At the PBE level, orthorhombic ordered TiNb0.5Ta0.5Si2 (Pmmm) shows a crystallographic density Dx of 6.519 g/cm^3, a mean nearest-neighbor separation of 2.581 Å, a unit cell dimension a of 3.578 Å, a b-axis length of 4.553 Å, a c lattice constant of 7.535 Å and a ⟨dNN⟩ (Ta site, 12-fold coordination) of 2.838 Å.

At the PBE level, orthorhombic ordered In0.75Ga0.25P0.25Sb0.75 (Pmm2) (remark: without LO-TO splitting) shows a highest Γ-point phonon frequency of 269 cm-1.

According to PBE, cubic Cu4SnP4 (P-43m) has a volume per atom of 19 Å³ per atom.

At the PBE level, trigonal ordered Mg0.5Zn0.5Se (P3m1) shows a bulk modulus of 50 GPa.

According to PBEsol, trigonal ordered HgS0.5Se0.25Te0.25 (P3m1) (remark: doubtful) has a formation energy from the elements of -0.1 eV/atom.

According to MEAM (force field), 4H-SiC (P63mc before relaxation) has a ΔE relative to R3m of 2.19 meV per atom.

According to PBEsol, Pb3Ta2O8 (C2) has a CBM effective mass of 0.74 mₑ.

According to PBEsol, Sc2GaAlO6 (P-6m2) has a theoretical energy gap of 3.2 eV.

At the r2SCAN level, orthorhombic ordered Si0.5Ge0.5 (Pmna) (under biaxial strain of -3% in the (001) plane, other dimensions fixed) shows a mean nearest-neighbor separation of 2.334 Å, a shortest bond length from Si to its first coordination sphere of 2.314 Å and a maximum first-shell bond length around silicon of 2.354 Å.

At the PBEsol level, tetragonal K2ZrWO6 (P4/mmm) (biaxial ε∥ = -0.8%, (100) plane) shows an electronic DOS in a window of about ±0.2 eV centered on the Fermi energy of 0.098 states/eV per atom, a strain energy per atom of 2.465 meV per atom and an average in-plane stress (tensile positive) of -3.359 GPa.

According to r2SCAN, a sheet of SnTe has a lowest q = 0 optical phonon frequency ν_opt (minus sign if imaginary) of 45.88 cm-1.

According to AM05, trigonal MnTiPSb (P3m1) (2 GPa) has a net spin moment of 0.7 μB/atom.